amorphous HfO2 with a surface OH density of 6.7 nm⁻², those unreacted O-H bonds that were held in place (1 per cell) around the step O-H* + O-HfCl3* → (O)2HfCl2* + HCl (earlier: HfCl4 binds at O-H and loses Cl as HCl), 1.2 nm² cell
functional: finite-field PBEsol
remark: not checked against measurements; one small patch, and a learned potential made the glass; the product may have lower forms; each bond is taken as a local mode
summed infrared intensity of their stretches (after the step, field normal to the surface): 46 km/mol

tetragonal titanium aluminide (TiAl) (P4/mmm, no. 123), unsupported 1.83-nm-thick nanosheet with (110) faces, made, indices of the four-atom cell, 13 atomic layers, both faces Al-terminated, 300 K, current along [001]
functional: DFT (r2SCAN)
remark: not checked against measurements; magnetic here, unlike the bulk, perhaps spuriously; functionals differ widely on its moments
ballistic conductance per width (Fermi level shifted by -0.2 eV): 11.1 G₀/nm
ballistic conductance per width (Fermi level shifted by -0.1 eV): 11.5 G₀/nm
ballistic conductance per width (Fermi level shifted by +0.1 eV): 14.3 G₀/nm
ballistic conductance per width (Fermi level shifted by +0.2 eV): 16.4 G₀/nm